Simulation summary

Q: What does r2SCAN give for Zn substituting for Cr in CrSbSe3 [Pnma] (1 in 8)?
A: The energy of substitution is 1.52 eV.

Task: estimate the HSE06 result for the Zn_Ga defect in Al4GaAs2Sb3 [I-4m2, no. 119] (1/5 substitution).
Answer: energy of substitution 0.84 eV